Simulation summary

Calculations on AgHgCdGaS₄ (Pc) with mBJ yield a calculated E_g^dir − E_g (mBJ) of 0.00 eV.
Calculations on β-tellurium trioxide with mBJ yield a calculated E_g^dir − E_g (mBJ) of 0.00 eV.
Calculations on CuCo₂InS₄ (I4̄2m) with mBJ yield a calculated E_g^dir − E_g (mBJ) of 0.18 eV.
With mBJ, we obtain for Ca3Mg2As2Te2 (R-3m) a calculated E_g^dir − E_g (mBJ) of 0.84 eV.